Calculated properties

the reaction H2O* + F* → HF* + OH* on Ir(111); RPBE//rev-vdW-DF2 (remark: not checked against measurements); reaction energy relative to isolated adsorbed species, without coadsorbate interactions 0.23 eV
gas-phase dissociative electron attachment e⁻ + Si(tBu)Cl2 → SiCl2 + tBu⁻; PBE0-D3(BJ)//ωB97X-D3(BJ) (remark: not checked against measurements); thermochemical threshold at 0 K 1.99 eV
gas-phase reaction ZrCl3(NMe2) → ZrHCl3 + MeN=CH2; CCSD(T)//PBE0-D3(BJ) (remark: not checked against measurements); ΔH_rxn at 298 K 233.4 kJ/mol
rutile SnO2, substitutional S on the O site (S(O)); DD-RSH-CAM (remark: a further charge may be stable); q_max (stable charge states) 6 e; lowest stable defect charge state 0.00 e